Simulation summary

Task: estimate the r²SCAN+rVV10 result for CsKReS₄ [P2₁/m].
Answer: Re 5d partial density of states at the Fermi level per eV per Re atom 1.29 and S 3p partial density of states at the Fermi level per eV per S atom 0.38

Task: estimate the r²SCAN result for TaNbMoFe [F4̄3m].
Answer: Ta 5d partial density of states at the Fermi level per eV per Ta atom 0.32, Nb 4d partial density of states at the Fermi level per eV per Nb atom 0.35, Mo 4d partial density of states at the Fermi level per eV per Mo atom 0.40 and Fe 3d partial density of states at the Fermi level per eV per Fe atom 0.54

Task: estimate the r²SCAN result for Ce₂Fe₁₇N₃ [R3̄m].
Answer: Ce 5d partial density of states at the Fermi level per eV per Ce atom 0.18, Ce 4f partial density of states at the Fermi level per eV per Ce atom 1.42, Fe 3d partial density of states at the Fermi level per eV per Fe atom 0.30 and N 2p partial density of states at the Fermi level per eV per N atom 0.21

Q: What does r²SCAN give for Y₂Au₅Al₈Si₂ [Cmmm]?
A: The Y 4d partial density of states at the Fermi level per eV per Y atom is 0.71, the Au 5d partial density of states at the Fermi level per eV per Au atom is 0.061, the Al 3p partial density of states at the Fermi level per eV per Al atom is 0.32 and the Si 3p partial density of states at the Fermi level per eV per Si atom is 0.20.

Task: estimate the r²SCAN+rVV10 result for AgTe₂Se [I4mm].
Answer: Ag 4d partial density of states at the Fermi level per eV per Ag atom 0.056, Te 5s partial density of states at the Fermi level per eV per Te atom 0.013, Te 5p partial density of states at the Fermi level per eV per Te atom 0.31 and Se 4p partial density of states at the Fermi level per eV per Se atom 0.31

Task: estimate the r²SCAN result for Ba₄SrAl₅Ge [P6̄m2].
Answer: Ba 5d partial density of states at the Fermi level per eV per Ba atom 0.21, Sr 4d partial density of states at the Fermi level per eV per Sr atom 0.15, Al 3p partial density of states at the Fermi level per eV per Al atom 0.22, Ge 4s partial density of states at the Fermi level per eV per Ge atom 0.004 and Ge 4p partial density of states at the Fermi level per eV per Ge atom 0.38

Task: estimate the r²SCAN result for LaPt₅Si₃ [Cmcm].
Answer: La 5d partial density of states at the Fermi level per eV per La atom 0.35, La 4f partial density of states at the Fermi level per eV per La atom 0.067, Pt 5d partial density of states at the Fermi level per eV per Pt atom 0.22 and Si 3p partial density of states at the Fermi level per eV per Si atom 0.26

Task: estimate the r²SCAN result for Ni₄Cu₃Ge [Pmma].
Answer: Ni 3d partial density of states at the Fermi level per eV per Ni atom 0.59, Cu 3d partial density of states at the Fermi level per eV per Cu atom 0.16, Ge 4s partial density of states at the Fermi level per eV per Ge atom 0.066 and Ge 4p partial density of states at the Fermi level per eV per Ge atom 0.30

Task: estimate the r²SCAN result for MgCu2-type BaPt₂.
Answer: Ba 5d partial density of states at the Fermi level per eV per Ba atom 0.23 and Pt 5d partial density of states at the Fermi level per eV per Pt atom 0.38

Q: What does r²SCAN give for Sr₃Rh₄Zn₄ [I4̄3m]?
A: The Sr 4d partial density of states at the Fermi level per eV per Sr atom is 0.066, the Rh 4d partial density of states at the Fermi level per eV per Rh atom is 0.13 and the Zn 3d partial density of states at the Fermi level per eV per Zn atom is 0.002.

Q: What does r²SCAN give for RuSn4 [I4/mmm]?
A: The Ru 4d partial density of states at the Fermi level per eV per Ru atom is 0.71, the Sn 5s partial density of states at the Fermi level per eV per Sn atom is 0.070 and the Sn 5p partial density of states at the Fermi level per eV per Sn atom is 0.29.

Task: estimate the r²SCAN result for CaLa₂Si₆ [P6/mmm].
Answer: Ca 3d partial density of states at the Fermi level per eV per Ca atom 0.30, La 5d partial density of states at the Fermi level per eV per La atom 0.56, La 4f partial density of states at the Fermi level per eV per La atom 0.24 and Si 3p partial density of states at the Fermi level per eV per Si atom 0.36